DFT results

r²SCAN+U predicts that Y2MoO5 (Pnma) has a F_vib(50 K) of 65 meV atom⁻¹, a F_vib(100 K) of 64 meV atom⁻¹, a F_vib(200 K) of 57 meV atom⁻¹, a F_vib(298 K) of 42 meV atom⁻¹, a F_vib(600 K) of -39 meV atom⁻¹ and a F_vib(1000 K) of -203 meV atom⁻¹.